We ran LDA on MoSnS4 (space group P-6m2) (remark: doubtful: the cell is unstable against strain in DFT) and found that its elastic constant C44 is 5.84 GPa and its Poisson's ratio (Hill average) is 0.315.
We ran MACE-MPA-0+D3(BJ) (machine-learned potential) on LaAlTe3 (space group P3m1) and found that its elastic constant C44 is 12.58 GPa and its Poisson's ratio (Hill average) is 0.284.